DFT results

Compound & System & Method & Calculated gap of the thin slab with its surface states (before the step) [eV] & Highest occupied level of the slab (before the step, relative to vacuum) [eV] & Lowest unoccupied level of the slab (before the step, relative to vacuum) [eV] \\
\hline
β-Si$_{3}$N$_{4}$(0001) slab capped with 6.0 NH$_{2}$/nm² and 6.0 NH/nm² & etch step (*N)2(*NH)SiF + PF5(g) → (*N)2SiF2···*NH(PF4) (PF5 adding across the Si-N back bond (to *NH)), computational cell spanning 1.50 nm² in the surface plane & HSE06-D3(BJ)//r2SCAN+rVV10 & 4.30 & -5.05 & -0.74 \\